BeHgMgTe3 (Imm2)
functional: LDA
remark: doubtful: it includes the strain energy of another functional's geometry
formation energy: -0.39 eV/atom

ZnCdGeSiAs$_4$ (I$\bar{4}$)
functional: HSE06
formation energy: -0.16 eV/atom

ordered In$_{0.5}$Ga$_{0.5}$Sb (P3m1)
functional: PET-OMAD-S (machine-learned potential)
formation energy: -0.08 eV/atom

LaAgPt$_2$Al$_2$ (Cccm)
functional: r2SCAN+SOC
formation energy: -0.85 eV/atom

GaAl6P7 (R3m)
functional: PBEsol
formation energy: -0.55 eV/atom

Fe$_6$Sn$_3$Si$_2$Ge (Immm)
functional: HSE06
formation energy: 0.74 eV/atom

Ti$_2$MoCu (Fm$\bar{3}$m)
functional: LDA
formation energy: -0.14 eV/atom

Al$_5$Y (P4/mmm)
functional: r2SCAN+SOC
formation energy: -0.13 eV/atom

TaNb$_2$Si$_2$C$_5$ (P3m1)
functional: PBEsol
formation energy: 0.03 eV/atom

Ni$_2$Ge (dinickel germanide) (P$\bar{6}$2m)
functional: PBEsol
formation energy: -0.36 eV/atom
experiment: Ni2Ge (Pnma): formation enthalpy -26.3 kcal/mol (298 K)

Lu$_2$AuO$_2$ (I4/mmm)
functional: r2SCAN+rVV10
formation energy: -2.87 eV/atom

YCuInAl$_4$ (P4/mmm)
functional: SevenNet-l3i5 (machine-learned potential)
formation energy: -0.27 eV/atom

In$_3$Al$_2$PAs$_4$ (R3m)
functional: LAK
remark: doubtful: it includes the strain energy of another functional's geometry
formation energy: -0.47 eV/atom

hexagonal Ba2AgCuAs2 (P-6m2)
functional: MACE-MPA-0 (machine-learned potential)
formation energy: -0.76 eV/atom

Ga$_3$AlPAs$_3$ (Pmm2)
functional: LDA
remark: doubtful: it includes the strain energy of another functional's geometry
formation energy: -0.37 eV/atom

Lu2BiSbO8 (C2)
functional: PBEsol
formation energy: -2.22 eV/atom

HfTa$_3$Ga$_4$Sb$_4$ (I4mm)
functional: r²SCAN
formation energy: -0.21 eV/atom

MnFe$_2$Pb$_3$ (Cmmm)
functional: r²SCAN
formation energy: 0.23 eV/atom

HfNbCr$_4$ (F$\bar{4}$3m)
functional: LDA
remark: doubtful: it includes the strain energy of another functional's geometry
formation energy: -0.07 eV/atom

V$_2$Au (C2/m)
functional: PET-OMat-S (machine-learned potential)
formation energy: -0.04 eV/atom

Ti$_3$VC$_2$ (R$\bar{3}$m)
functional: HSE06
formation energy: -0.71 eV/atom

La$_3$BiAs$_2$ (Immm)
functional: vdW-DF-cx
remark: doubtful: it includes the strain energy of another functional's geometry
formation energy: -1.37 eV/atom

Sc$_3$Pd$_2$Ni (P4/mmm)
functional: HSE06
formation energy: -0.87 eV/atom

CaBa$_4$Se$_3$S$_2$ (Cm)
functional: PBEsol
formation energy: -2.07 eV/atom